First-principles data

## CsTa(PO4)2 (C2/m), (001) surface
r2SCAN+rVV10 results
surface energy γ: 0.34 J m-2

## (11-24)-oriented In1 Pd2 Sr1 surface (P63/mmc)
r²SCAN results
surface energy γ: 0.91 J m-2

## (151)-oriented Ga5 Ni3 Sc2 surface (Cmc21), NSP calculation
r²SCAN results
surface energy γ: 1.58 J m-2

## (210)-oriented rock-salt PbTe surface
r2SCAN+rVV10 results
surface energy γ: 0.43 J m-2

## (110)-oriented Co1 O5 Ru1 Sr1 surface (C2/c)
r²SCAN results
surface energy γ: 0.95 J m-2

## Ti3Se4 (P63/m), (21-30) surface
r²SCAN results
surface energy γ: 0.65 J m-2

## (101)-oriented Ca1 Ni4 P3 surface (P4/mmm), NSP calculation
r²SCAN results
surface energy γ: 1.19 J m-2

## (110)-oriented Bi1 K1 O8 W2 surface (C2/c)
r²SCAN results
surface energy γ: 0.52 J m-2